r²SCAN+rVV10 predicts that a C atom (bonded to 2 H, N and C; one of 3 alike) of intact adsorbed NEt3 on bare Ru(0001) (coverage 0.99 per nm²) has a d_C-H of 1.10 Å, a d_C-N of 1.49 Å, a C-C bond distance of 1.51 Å and a vertical distance above the highest heavy atom of the adsorbate-free surface of 2.9 Å.

ωB97X-D3(BJ) predicts that the transition state of the gas-phase reaction MoOCl4 + B(OH)(OSiH3)2 → MoO(OB(OSiH3)2)Cl3 + HCl (singlet path; second reactant: a molecular model of boron's hydroxyl; surface modeled: silica) has a magnitude of the imaginary wavenumber of 823 1/cm and a Σq_Hirshfeld (atoms of reactant 1) of 0.05 e.